Calculated properties

According to optPBE-vdW, MoCoN2 (P63/mmc) (remark: without LO-TO splitting) has a highest phonon wavenumber at q = 0 (without LO–TO splitting) of 633 cm⁻¹.